Computed values

| Crystal | Symmetry | Method | Volume [Å³ per atom] |
|---|---|---|---|
| Sc2SiS | Cmcm, No. 63 | r2SCAN+rVV10 | 17.8 |